When Hf5TaPd8 [P4/mmm] is calculated with r2SCAN meta-GGA, the net magnetic moment μ is 0.00 μB/atom.
We ran r2SCAN meta-GGA on DyRuSiB [P212121] (remark: 4f moments left out) and found that its net magnetic moment μ is 0.00 μB/atom.
When hexagonal Y2AgSi3 [P6/mmm] is calculated with r2SCAN meta-GGA, the net magnetic moment μ is 0.00 μB/atom.
When monoclinic ordered Cs0.5Rb0.5InF3 [Pc] is calculated with r²SCAN+rVV10, the net magnetic moment μ is 0.00 μB/atom.
When orthorhombic Ti2BO [Cmcm] is calculated with r2SCAN meta-GGA (remark: the magnetic order is undecided), the net magnetic moment μ is 0.00 μB/atom.
When hexagonal ThRh2In [P63/mmc] is calculated with r2SCAN meta-GGA, the net magnetic moment μ is 0.00 μB/atom.
We ran r2SCAN meta-GGA on Hf9AlSi4 [Fmmm] and found that its net magnetic moment μ is 0.00 μB/atom.
When monoclinic PbZrSiO5 [C2/c] is calculated with r2SCAN meta-GGA, the net magnetic moment μ is 0.00 μB/atom.
We ran r2SCAN meta-GGA on hexagonal ScNi6Si4 [P-6m2] and found that its net magnetic moment μ is 0.00 μB/atom.
We ran r²SCAN+U on monoclinic Al12Mo12O35N [Cm] (remark: the magnetic order is undecided) and found that its net magnetic moment μ is 0.02 μB/atom.
We ran r²SCAN+rVV10 on MgSi8As10 [C2/m] and found that its net magnetic moment μ is 0.00 μB/atom.
When tetragonal Zr5Te4 [I4/m] is calculated with r²SCAN+rVV10, the net magnetic moment μ is 0.00 μB/atom.
When triclinic Cu2Nb4O11 [P1] is calculated with r2SCAN meta-GGA, the net magnetic moment μ is 0.00 μB/atom.
When orthorhombic Sr4InAs3Te [Pbam] is calculated with r²SCAN+rVV10, the net magnetic moment μ is 0.00 μB/atom.
We ran r2SCAN meta-GGA on PdGa2S4 [P2/c] and found that its net magnetic moment μ is 0.00 μB/atom.
When monoclinic BaRh2Bi2 [P21/m] is calculated with r²SCAN+rVV10, the net magnetic moment μ is 0.00 μB/atom.
When triclinic Au4Sb4P8IF47 [P1] is calculated with HSE06+D3, the net magnetic moment μ is 0.00 μB/atom.
When cubic BaCuBe12 [Fm-3c] is calculated with r2SCAN meta-GGA, the net magnetic moment μ is 0.00 μB/atom.
When triclinic LiReO4 [P-1] is calculated with r2SCAN meta-GGA, the net magnetic moment μ is 0.00 μB/atom.
We ran r2SCAN meta-GGA on tetragonal Sr2Nb7O10 [I4/mmm] and found that its net magnetic moment μ is 0.00 μB/atom.
When monoclinic Rb6Ta5V5O28 [Pm] is calculated with r2SCAN meta-GGA, the net magnetic moment μ is 0.00 μB/atom.
We ran HSE06 hybrid DFT on orthorhombic SrCuScS3 [Cmcm] and found that its net magnetic moment μ is 0.00 μB/atom.
When monoclinic NbO(PO4) [P21/c] is calculated with HSE06 hybrid DFT, the net magnetic moment μ is 0.00 μB/atom.
We ran r2SCAN meta-GGA on monoclinic AlWO4F [C2/c] and found that its net magnetic moment μ is 0.00 μB/atom.